PBEsol run on Cd2MgS3(010) (space group Cmc21), 3.5 Å thick layer finished: surface energy = 0.4 J/m²
r2SCAN run on Ta10W(100) (space group C2/m), 5.8 Å thick layer finished: surface energy = 3.0 J/m²
r²SCAN+rVV10 run on cupric molybdate(110) (space group Cmcm), 14.4 Å thick layer (remark: doubtful: it includes the strain energy of another functional's geometry) finished: surface energy = 2.3 J/m²
PBEsol run on Cd4ZnS3Se2 (space group Cm), (010) surface, 8.2 Å film finished: surface energy = 0.4 J/m²
PBEsol run on Au6BiSn2(001) (space group C2/c), 14.0 Å thick layer finished: surface energy = 0.5 J/m²
LDA+U run on Mg5O6V(010) (space group C2/m), 13.4 Å thick layer (remark: doubtful: it includes the strain energy of another functional's geometry) finished: surface energy = 2.7 J/m²
HSEsol+SOC run on Bi2PTi6(10-10) (space group P-62m), 18.8 Å thick layer (remark: doubtful: it includes the strain energy of another functional's geometry) finished: surface energy = 1.3 J/m²
HSE06 run on Au2La2Ni(001) (space group C2/m), 10.5 Å thick layer (remark: doubtful: it includes the strain energy of another functional's geometry) finished: surface energy = 0.9 J/m²
mBEEF run on Al3RuSc2(10-10) (space group P63/mmc), 13.7 Å thick layer (remark: doubtful: it includes the strain energy of another functional's geometry) finished: surface energy = 1.4 J/m²
WC run on vanadium(II) oxide(001) (space group P4/nmm), 17.9 Å thick layer (remark: doubtful: it includes the strain energy of another functional's geometry) finished: surface energy = 0.1 J/m²
HSE06 run on BaCo2Ge2(100) (space group I4/mmm), 9.9 Å thick layer (remark: doubtful: it includes the strain energy of another functional's geometry) finished: surface energy = 1.4 J/m²
PET-MAD-S 1.6 (machine-learned potential) run on η-Ti3N2 (space group R-3m), (11-20) surface, 8.9 Å film finished: surface energy = 2.9 J/m²
LDA run on LaPSe (space group Pnma), (110) surface, 10.3 Å film (remark: doubtful: it includes the strain energy of another functional's geometry) finished: surface energy = 0.9 J/m²
HSE06 run on MgSc4Ag (space group P4/mmm), (101) surface, 12.6 Å film (remark: doubtful: it includes the strain energy of another functional's geometry) finished: surface energy = 1.3 J/m²
HISS run on AlPSZn(11-20) (space group R3m), 13.4 Å thick layer (remark: doubtful: it includes the strain energy of another functional's geometry) finished: surface energy = 0.8 J/m²
SevenNet-0 (machine-learned potential) run on Rb4OBr2 (space group I4/mmm), (100) surface, 13.5 Å film finished: surface energy = 0.1 J/m²